Computed values

According to DFT-r2SCAN, RbCaSbI6 (space group P312) has a m$_{e}$* of 1.15 m0.